First-principles data

formula, symmetry, case, theory, electron affinity [eV]
LaO2, Immm, "(010) surface, 13.2 Å film", BLYP, 1.26
MgZn2S3, Cmc21, "(100) surface, 5.8 Å thick film", TASK, 2.05
RbLiBr2, Immm, "(100) surface, 8.5 Å thick film", r²SCAN, 1.56
rhombohedral barium bismuthate, -, "(10-10) surface, 7.1 Å thick film", r2SCAN+SOC, 3.89